Simulation summary

Bi₄S₃Te₃, P_S (3-fold site) in a sheet, substituted fraction x = 1/6 / LDA (remark: doubtful: the moment doesn't fit the electron count, so bands are partly filled on this k-mesh) / total spin magnetic moment of the cell: 0.780 Bohr magnetons / max. atomic spin moment m_s: 0.098 Bohr magnetons
stannite CoCu₂S₄Sn, Cr_Co, substituted fraction x = 1/4 / r²SCAN / total spin magnetic moment of the cell: 1 Bohr magnetons
MoSe₂, neutral Vac_Mo in a sheet, supercell of 36 atoms / GGA-PBEsol (remark: doubtful: the moment doesn't fit the electron count, so bands are partly filled on this k-mesh) / total spin magnetic moment of the cell: 2.489 Bohr magnetons / max. atomic spin moment m_s: 0.114 Bohr magnetons
AgCl₆MoRb₂ (Fm3̄m, #225), neutral Mo_Cl, supercell of 30 atoms / vdW-DF-C09 (remark: doubtful) / total spin magnetic moment of the cell: 8 Bohr magnetons / max. atomic spin moment m_s: 2.546 Bohr magnetons
As₄Ga₅InP₂ (P3m1, #156), Ge_Ga (site 5 of 5), substituted fraction x = 1/15 / PBE+D3 (remark: doubtful) / total spin magnetic moment of the cell: 0.359 Bohr magnetons / max. atomic spin moment m_s: 0.053 Bohr magnetons
MnBr2, Li substituting for Mn in a sheet, 25% Li / GGA-PBE / total spin magnetic moment of the cell: 14 Bohr magnetons / max. atomic spin moment m_s: 4.188 Bohr magnetons
Cd₂IP (P3m1, #156), neutral Vac_Cd (4-fold site), supercell of 36 atoms / LDA (remark: doubtful: the moment doesn't fit the electron count, so bands are partly filled on this k-mesh) / total spin magnetic moment of the cell: 0.998 Bohr magnetons / max. atomic spin moment m_s: 0.349 Bohr magnetons
AlCo₂O₄ (Imma, #74), neutral Vac_O (next to 2 Al and 2 Co), supercell of 28 atoms / GGA-PBE / total spin magnetic moment of the cell: 0.001 Bohr magnetons / max. atomic spin moment m_s: 2.449 Bohr magnetons
Ba2ZrTiO6 (Fm-3m), neutral Ti vacancy, 40-atom cell / GGA-PBE (remark: doubtful: the moment doesn't fit the electron count, so bands are partly filled on this k-mesh) / total spin magnetic moment of the cell: 3.333 Bohr magnetons / max. atomic spin moment m_s: 0.423 Bohr magnetons
AlO₃Sc (R3c, #161), Pb_Al, 25% Pb doping / r²SCAN / total spin magnetic moment of the cell: 1 Bohr magnetons / max. atomic spin moment m_s: 0.156 Bohr magnetons
Tl3SbS3 (R3m), P substituting for S, 1 in 12 / r2SCAN+rVV10 / total spin magnetic moment of the cell: 1 Bohr magnetons / max. atomic spin moment m_s: 0.332 Bohr magnetons
nitratine (NNaO₃) (R3̄c, #167), Zn_Na, substituted fraction x = 1/8 / PBE+D3 (remark: doubtful: the moment doesn't fit the electron count, so bands are partly filled on this k-mesh) / total spin magnetic moment of the cell: 0.789 Bohr magnetons / max. atomic spin moment m_s: 0.058 Bohr magnetons
Mo3TlTe3 (P63/m), neutral Te-on-Tl antisite, 28-atom cell / GGA-PBEsol (remark: doubtful: the moment doesn't fit the electron count, so bands are partly filled on this k-mesh) / total spin magnetic moment of the cell: 1.596 Bohr magnetons / max. atomic spin moment m_s: 0.343 Bohr magnetons
fluorite-type F₂Sr, S_F, substituted fraction x = 1/16 / LDA / total spin magnetic moment of the cell: 1 Bohr magnetons / max. atomic spin moment m_s: 0.471 Bohr magnetons
As₄GaIn₃ (Amm2, #38), neutral Vac_As (next to 2 Ga and 2 In), supercell of 32 atoms / r2SCAN+D3(BJ)-ATM (remark: doubtful) / total spin magnetic moment of the cell: 0.404 Bohr magnetons / max. atomic spin moment m_s: 0.048 Bohr magnetons
Se₃TeW₂ (P3m1, #156), neutral Vac_W (next to 6 Se), supercell of 24 atoms / PBE+D3(BJ) (remark: doubtful: the moment doesn't fit the electron count, so bands are partly filled on this k-mesh) / total spin magnetic moment of the cell: 1.705 Bohr magnetons / max. atomic spin moment m_s: 0.230 Bohr magnetons
La₂O₂Se (C2/m, #12), neutral Vac_La, biaxially strained by +1% in the (101̄0) plane, cell of 30 atoms / GGA-PBEsol (remark: doubtful) / total spin magnetic moment of the cell: 0.029 Bohr magnetons / max. atomic spin moment m_s: 0.004 Bohr magnetons
KMgP (P4/nmm, #129), neutral Vac_K, supercell of 24 atoms / LDA (remark: doubtful) / total spin magnetic moment of the cell: 0.002 Bohr magnetons / max. atomic spin moment m_s: 0.000 Bohr magnetons
CdI2-type Br₂Mg, S_Br, 1-in-18 doping, with -0.5% equibiaxial strain parallel to (0001) / PBE+D3(BJ) / total spin magnetic moment of the cell: 0.999 Bohr magnetons / max. atomic spin moment m_s: 0.447 Bohr magnetons
hexagonal GeO₂, N_O, substituted fraction x = 1/18 / r2SCAN+D3(BJ) / total spin magnetic moment of the cell: 1 Bohr magnetons / max. atomic spin moment m_s: 0.628 Bohr magnetons
CdZn3O4 (Pm), Cu substituting for Zn (site 1 of 3), 1 in 12 / GGA-PBEsol / total spin magnetic moment of the cell: 1.074 Bohr magnetons / max. atomic spin moment m_s: 0.573 Bohr magnetons
hexagonal alpha-Al₂S₃, As_S (site 2 of 3), substituted fraction x = 1/18 / PBE+D3 / total spin magnetic moment of the cell: 1 Bohr magnetons / max. atomic spin moment m_s: 0.267 Bohr magnetons
Li4Mg2SiSn (Cmm2), neutral Si vacancy, 32-atom cell / B3LYP (remark: doubtful) / total spin magnetic moment of the cell: 0.000 Bohr magnetons
InGaAlN3 (Cm), neutral Al vacancy (site 1 of 2), 24-atom cell / r²SCAN / total spin magnetic moment of the cell: 3 Bohr magnetons / max. atomic spin moment m_s: 0.639 Bohr magnetons